Q: What does r2SCAN ΔSCF on r2SCAN+rVV10 geometries give for a surface Ti atom (bonded to 5 N, and to N of the adsorbate; 0.1 Å below the adsorbate-free surface's top heavy atom) beside intact adsorbed HNMe2 on bare TiN(100) (coverage 0.86 per nm²) (remark: its lab check passed, but had no case like this; its calibration, in a metal, may not carry over)?
A: The Ti 2p3/2 binding energy (referenced to the Fermi level, calibrated to one measured line) is 454.89 eV.

Q: What does RPBE ΔSCF on r2SCAN+rVV10 geometries give for a surface Ti atom (bonded to H and 8 Si, and to Si of the adsorbate; level with the adsorbate-free surface's top heavy atom) beside intact adsorbed trisilylamine on bare TiSi2 (001) substrate (C54 phase) (coverage 0.64 × 10¹⁴ cm⁻²) (remark: its lab check passed, but had no case like this; the thin slab distorts; the surface is metastable, as it has a lower form; its calibration, in a metal, may not carry over; at best metastable, as a reacted form is lower; a bond of the surface opens)?
A: The Ti 2p3/2 binding energy (referenced to the Fermi level, calibrated to one measured line) is 453.83 eV.